formula, case, theory, remark, C-H distance at the transition state (a bond that the reaction breaks) [Å], lower bound on the transition state's imaginary frequency [cm-1], zero-point correction to the transition-state energy (relative to the separated reactants) [eV]
clean (0001) surface of ruthenium, "reaction Zr(NMe2)4 → C8H23N4Zr* + H* (by C-H scission; Zr(NMe2)4 = tetrakis(dimethylamido)zirconium), simulation cell cross-section 1.01 nm²", r2SCAN+rVV10, crowded by its periodic images, 1.52, 968, -0.12